[PBEsol] dehydroxylated α-quartz SiO2(0001) with a siloxane-bridge termination, band of the antisymmetric N-C stretch of CH3 bonded to N (mixed with the rock of CH3 bonded to N; one mode per cell) at the reacting site after the step SiMe3(NMe2) → SiMe3* + NMe2*, 1.4 nm² cell (remark: the product may have lower forms): mean length of the stretching bonds = 1.451 Å
[r2SCAN+rVV10] β-Si3N4(0001) with 6.0 NH2 and 6.0 NH per nm², band of the antisymmetric C-H stretch of CH3 bonded to C (4 modes per cell) at the reacting site after the step Ru(dmbd)(CO)3 → Ru(dmbd)(CO)2* + CO (dmbd = 2,3-dimethylbutadiene), 1.5 nm² cell (remark: the product may have lower forms): mean length of the stretching bonds = 1.093 Å, Cartesian force constant between the bond's two atoms (along the bond) = 29.8 eV/Å²